Sr-122 [I4/mmm, tetragonal], (101) facet, t_film = 3.8 Å
functional: WC
remark: doubtful: it includes the strain energy of another functional's geometry
surface energy γ: 1.37 J/m2